{"compound": "a shorted capacitor of tetragonal (P4mm) BaTiO3 (001) between Al(001) electrodes", "system": "17 cation planes thick, ending in BaO, fcc Al strained to fit the film, started as one domain, polarity named as it started", "method": "r2SCAN+rVV10", "remark": "not checked against measurements; the film split into two opposed domains, so its polarization and field are only means; an electrode reconstructed", "out-of-plane strain in the film's middle (relative to the bulk at the same in-plane lattice) [%]": -0.9}